Simulation summary

Cl–V pair (neutral atoms, isolated), lowest electronic state found, relative to the separated-atom limit by scalar-relativistic r²SCAN (remark: not checked against measurements) => V(r = 0.2 Å) 7567.6 eV, V(r = 0.25 Å) 4853.5 eV, V(r = 0.3 Å) 3193.6 eV, V(r = 0.35 Å) 2177.4 eV, V(r = 0.4 Å) 1541.3 eV, V(r = 0.45 Å) 1118.2 eV
P–Tc pair (neutral atoms, isolated), lowest electronic state found, relative to the separated-atom limit by scalar-relativistic MP2 (remark: not checked against measurements) => V(r = 1.1 Å) 62.61 eV, V(r = 1.2 Å) 38.13 eV, V(r = 1.3 Å) 23.08 eV, V(r = 1.4 Å) 13.01 eV, V(r = 1.5 Å) 6.282 eV, V(r = 1.6 Å) 2.008 eV
an isolated pair of neutral Zn and Zr atoms, lowest electronic state found, relative to the separate atoms by scalar-relativistic ωB97M-V (remark: not checked against measurements) => V(r = 0.3 Å) 7744.3 eV, V(r = 0.35 Å) 5202.4 eV, V(r = 0.4 Å) 3624.2 eV, V(r = 0.45 Å) 2579.0 eV, V(r = 0.5 Å) 1891.0 eV, V(r = 0.6 Å) 1047.4 eV
Cl–Os pair (neutral atoms, isolated), lowest electronic state found, relative to the separated-atom limit by scalar-relativistic Hartree-Fock (remark: not checked against measurements; lacks spin-orbit coupling, which matters here) => V(r = 1 Å) 135.1 eV, V(r = 1.1 Å) 85.64 eV, V(r = 1.2 Å) 54.94 eV, V(r = 1.3 Å) 35.23 eV, V(r = 1.4 Å) 22.09 eV, V(r = 1.5 Å) 13.37 eV
Si–K pair (neutral atoms, isolated), lowest electronic state found, relative to the separated-atom limit by scalar-relativistic LDA (remark: not checked against measurements) => V(r = 1 Å) 79.99 eV, V(r = 1.1 Å) 52.43 eV, V(r = 1.2 Å) 34.30 eV, V(r = 1.3 Å) 22.60 eV, V(r = 1.4 Å) 15.06 eV, V(r = 1.5 Å) 10.15 eV
an isolated pair of neutral Si and Hf atoms, lowest electronic state found, relative to the separate atoms by scalar-relativistic r²SCAN (remark: not checked against measurements) => V(r = 0.25 Å) 9480.7 eV, V(r = 0.3 Å) 6005.8 eV, V(r = 0.35 Å) 4004.0 eV, V(r = 0.4 Å) 2782.1 eV, V(r = 0.45 Å) 1984.3 eV, V(r = 0.5 Å) 1434.8 eV
Al–Sn pair (neutral atoms, isolated), lowest electronic state found, relative to the separated-atom limit by scalar-relativistic ωB97M-V (remark: not checked against measurements) => V(r = 0.2 Å) 11476.9 eV, V(r = 0.25 Å) 7068.9 eV, V(r = 0.3 Å) 4698.6 eV, V(r = 0.35 Å) 3275.5 eV, V(r = 0.45 Å) 1666.1 eV, V(r = 0.5 Å) 1228.2 eV
Ar–Pt pair (neutral atoms, isolated), lowest electronic state found, relative to the separated-atom limit by scalar-relativistic CCSD(T) (remark: not checked against measurements; lacks spin-orbit coupling, which matters here) => V(r = 1 Å) 142.2 eV, V(r = 1.1 Å) 89.78 eV, V(r = 1.2 Å) 57.37 eV, V(r = 1.3 Å) 36.67 eV, V(r = 1.4 Å) 23.21 eV, V(r = 1.5 Å) 14.41 eV
Rb–I pair (neutral atoms, isolated), lowest electronic state found, relative to the separated-atom limit by scalar-relativistic CCSD(T) (remark: not checked against measurements) => V(r = 1.5 Å) 44.22 eV, V(r = 1.6 Å) 31.93 eV, V(r = 1.8 Å) 16.64 eV, V(r = 2 Å) 7.705 eV, V(r = 2.2 Å) 2.451 eV, V(r = 2.4 Å) -0.530 eV
V–Y pair (neutral atoms, isolated), lowest electronic state found, relative to the separated-atom limit by scalar-relativistic MP2 (remark: not checked against measurements; far from CCSD(T), as second order isn't enough) => V(r = 1.3 Å) 25.03 eV, V(r = 1.4 Å) 13.87 eV, V(r = 1.5 Å) 6.850 eV, V(r = 1.6 Å) 2.727 eV
In–Re pair (neutral atoms, isolated), lowest electronic state found, relative to the separated-atom limit by scalar-relativistic PBE0 (remark: not checked against measurements) => V(r = 0.4 Å) 8125.2 eV, V(r = 0.45 Å) 5612.7 eV, V(r = 0.5 Å) 3994.1 eV, V(r = 0.6 Å) 2177.2 eV, V(r = 0.7 Å) 1247.3 eV, V(r = 0.8 Å) 731.2 eV
Nb–Os pair (neutral atoms, isolated), lowest electronic state found, relative to the separated-atom limit by scalar-relativistic PBE0 (remark: not checked against measurements) => V(r = 0.8 Å) 635.0 eV, V(r = 0.9 Å) 374.7 eV, V(r = 1 Å) 222.2 eV